Computed values

cerium-doped tetragonal-phase HfO2 (P42/nmc), doping level 6.25% of cation sites, lattice-matched to the polar phase's (001) plane under 0% biaxial strain, own minimum-energy orientation, cation disorder from a single Hf30Ce2O64 SQS / r2SCAN+rVV10 / effective coordination number of Ce: 7.4 / mean bond length of Ce: 2.290 Å / effective coordination number of Hf: 6.4 / mean bond length of Hf: 2.134 Å / effective coordination number of O: 3.2 / mean bond length of O: 2.143 Å
Ce-substituted Pca2₁ Hf0.5Zr0.5O2, 6.25% of cation sites, (001) epitaxial film, +1% biaxial strain, alloy modeled by one Hf15Zr15Ce2O64 SQS / r2SCAN+rVV10 / effective coordination number of Ce: 6.7 / mean bond length of Ce: 2.273 Å / effective coordination number of Hf: 6.7 / mean bond length of Hf: 2.142 Å / effective coordination number of Zr: 6.7 / mean bond length of Zr: 2.154 Å
cerium-doped tetragonal-phase ZrO2 (P42/nmc), doping level 6.25% of cation sites, lattice-matched to the polar phase's (111) plane under +3% biaxial strain, own minimum-energy orientation, cation disorder from a single Zr30Ce2O64 SQS / r2SCAN+rVV10 (remark: the tetragonal cell is distorted, and is tetragonal only on average) / effective coordination number of Ce: 7.2 / mean bond length of Ce: 2.301 Å / effective coordination number of Zr: 6.3 / mean bond length of Zr: 2.146 Å / effective coordination number of O: 3.2 / mean bond length of O: 2.155 Å
Ce-doped m-Hf0.5Zr0.5O2 (P21/c), 12.5 cat% Ce, lattice-matched to the polar phase's (001) plane under 0% biaxial strain, own minimum-energy orientation, cation disorder from a single Hf14Zr14Ce4O64 SQS / r2SCAN+rVV10 / effective coordination number of Ce: 6.7 / mean bond length of Ce: 2.252 Å / effective coordination number of Hf: 6.7 / mean bond length of Hf: 2.132 Å / effective coordination number of Zr: 6.7 / mean bond length of Zr: 2.144 Å
Ce-doped m-Hf0.5Zr0.5O2 (P21/c), 3.12 cat% Ce, 0 GPa, Zr16Hf15CeO64 quasirandom supercell, single configuration / r2SCAN+rVV10 / effective coordination number of Ce: 6.7 / mean bond length of Ce: 2.247 Å / effective coordination number of Hf: 6.7 / mean bond length of Hf: 2.130 Å / effective coordination number of Zr: 6.7 / mean bond length of Zr: 2.142 Å